gas-phase reaction SbH2(NHMe) → SbH3 + HN=CH2 by PBE0-D3(BJ) (remark: not checked against measurements) → ΔrH(298 K) 96.8 kJ mol⁻¹, ΔrS(298 K, 1 bar) 143 J/(mol K)
polar orthorhombic (Pca21) HfO2 with Gd on 6.25% of the cation sites and compensating vacancies on 1.56% of the O sites, (001) film at -3% biaxial strain, one quasi-random Hf30Gd2O63 cell, single domain, axis 1 the long one and 3 along the polarization as counted from fluorite by r2SCAN+rVV10 → clamped-ion elastic stiffness constant c33 470 GPa